MnHgC4N4S4 [P1] | r2SCAN+rVV10 | theoretical largest gap near E_F: 2.263 eV | theoretical gap between the highest occupied and lowest unoccupied levels: 2.263 eV
ilmenite LiNbO3, rhenium replacing niobium (Re_{Nb}), 1 in every 8 substituted | r²SCAN | theoretical largest gap near E_F: 2.618 eV [expt.: undoped LiNbO3 (R3c): optical gap 3.9 eV (single crystal)]
cadmium zinc tin selenide (CdZnSnSe4) [I-4] | DD-RSH-CAM | theoretical largest gap near E_F: 2.170 eV | theoretical gap between the highest occupied and lowest unoccupied levels: 2.170 eV
ZnAl2Se3Te [P1] | HISS | theoretical largest gap near E_F: 3.149 eV | theoretical gap between the highest occupied and lowest unoccupied levels: 3.149 eV